The reaction [C5H7O2]* + Mo(cht)(CO)3 → [C5H7O2]Mo(cht)(CO)2* + CO (Mo(cht)(CO)3 = tricarbonyl(cycloheptatriene)molybdenum) at a full inhibitor layer of acetylacetone (enol) (bound by Hacac → C5H7O2* + ½ H2; 3.3 per nm²) on clean Mo(110) (at a gas pressure of 10 Pa, in a 1.54 nm² simulation cell) was studied in transition-state theory on r2SCAN+rVV10 (remark: not checked against measurements; an unconfirmed saddle; with estimated vibrations), where its log10 of the net rate per site in s⁻¹ at 150 °C, ignoring competing reactions equals -22.6, its log10 of the net rate per site in s⁻¹ at 250 °C, ignoring competing reactions equals -19.1 and its log10 of the net rate per site in s⁻¹ at 350 °C, ignoring competing reactions equals -16.7.